When the cesium gallium bromide CsGaBr$_{4}$ (#62) is calculated with HSE06, the calculated electronic band gap is 4.7 eV. When Ti$_{2}$CF$_{2}$ (#164) is calculated with HSE06, the calculated electronic band gap is 0.0 eV. We ran HSE06 on C$_{14}$H$_{26}$Cl$_{8}$Cu$_{2}$N$_{4}$O$_{2}$ (#2) and found that its calculated electronic band gap is 3.3 eV. When AgGeTaO5 (C2/c) is calculated with HSE06, the calculated electronic band gap is 4.0 eV.